Calculated properties

1. AlInN2(110) surface in #123, 6.6 Å film: DFT-PBEsol surface energy 0.79 J/m²
2. PbSnS2 in R-3m, (10-10) surface, 4.8 Å film: MACE-MPA-0 (machine-learned potential) surface energy 0.18 J/m²
3. N3Ti2Zr(10-10) surface in #164, 8.0 Å film: DFT-PBE surface energy 2.52 J/m²
4. bridgmanite (MgSiO3) in Pnma, (001) surface, 7.1 Å film: SevenNet-0+D3(BJ) (machine-learned potential) surface energy 1.79 J/m²
5. Ge2N2O(010) surface in #36, 11.7 Å film: DFT-PBE surface energy 1.44 J/m²
6. SiNb2N3 in P-3m1, (10-10) surface, 7.4 Å film: DFT-PBE surface energy 1.23 J/m²
7. As2Cd2Sr(0001) surface in #164, 14.7 Å film: SevenNet-l3i5 (machine-learned potential) surface energy 0.35 J/m²
8. GeSiW(010) surface in #59, 4.0 Å film: DFT-PBEsol (remark: doubtful: it includes the strain energy of another functional's geometry) surface energy 2.12 J/m²
9. Mo3N2W(100) surface in #44, 4.2 Å film: PET-MAD-S 1.6 (machine-learned potential) surface energy 2.16 J/m²
10. iridium(IV) oxide(001) surface in #205, 9.7 Å film: DFT-PBE (remark: doubtful: it includes the strain energy of another functional's geometry) surface energy 1.86 J/m²
11. MgCdS2 in P3m1, (11-20) surface, 6.1 Å film: DFT-PBEsol surface energy 0.52 J/m²
12. GeSiC in P3m1, (11-20) surface, 9.9 Å film: DFT-PBEsol surface energy 1.04 J/m²
13. corundum-type dirhodium trioxide(0001) surface, 7.0 Å film: revTPSS (remark: doubtful: it includes the strain energy of another functional's geometry) surface energy 1.54 J/m²
14. cubic dimagnesium germanide(111) surface, 11.0 Å film: SCAN (remark: doubtful: it includes the strain energy of another functional's geometry) surface energy 0.66 J/m²
15. CNNbTi(11-20) surface in #160, 6.2 Å film: MACE-MPA-0 (machine-learned potential) surface energy 2.55 J/m²
16. rutile chromium(IV) oxide(001) surface in #136, 5.8 Å film: DFT (LDA) (remark: doubtful: it includes the strain energy of another functional's geometry) surface energy 1.86 J/m²
17. C3GePb3Sn(11-20) surface in #156, 5.9 Å film: DFT-PBEsol surface energy 0.22 J/m²
18. PbF2 in Fm-3m, (111) surface, 6.8 Å film: DFT-r2SCAN (remark: doubtful: it includes the strain energy of another functional's geometry) surface energy 0.23 J/m²
19. C2GePb3(11-20) surface in #156, 8.0 Å film: DFT-PBE surface energy 0.46 J/m²
20. MnHgSeTe in P3m1, (11-20) surface, 4.4 Å film: DFT (LDA) (remark: not the ground state; doubtful: it includes the strain energy of another functional's geometry) surface energy 0.33 J/m²
21. AgBrCl3Li3(100) surface in #107, 5.2 Å film: DFT-PBEsol (remark: doubtful: it includes the strain energy of another functional's geometry) surface energy 0.22 J/m²
22. NiFe in Cmmm, (010) surface, 16.1 Å film: DFT-PBE surface energy 2.23 J/m²
23. β-iron monoboride(001) surface, 5.9 Å film: DFT-r2SCAN (remark: doubtful: it includes the strain energy of another functional's geometry) surface energy 2.42 J/m²
24. Mo2Si6W(001) surface in #21, 6.6 Å film: DFT-PBEsol surface energy 2.28 J/m²
25. C40 tantalum digermanide(0001) surface, 11.2 Å film: DFT-PBEsol surface energy 2.03 J/m²
26. NbWMo in P3m1, (11-20) surface, 9.0 Å film: DFT-PBEsol surface energy 3.05 J/m²
27. GeSiTi(001) surface in #15, 6.5 Å film: DFT (LDA) (remark: doubtful: it includes the strain energy of another functional's geometry) surface energy 2.05 J/m²
28. lithium hexafluorohafnate(10-10) surface in #162, 12.9 Å film: PET-MAD-S 1.6 (machine-learned potential) surface energy 0.38 J/m²
29. AuCd in R-3m, (11-20) surface, 6.0 Å film: PET-OMat-S (machine-learned potential) surface energy 0.51 J/m²
30. Cu2Pt(001) surface in #139, 4.9 Å film: MEAM (force field) surface energy 1.18 J/m²
31. fcc lanthanum metal(001) surface in #225, 20.4 Å film: CHGNet 0.3.0 (machine-learned potential) surface energy 0.54 J/m²
32. lithium aluminium oxide(001) surface in #92, 9.4 Å film: SevenNet-0 (machine-learned potential) surface energy 1.55 J/m²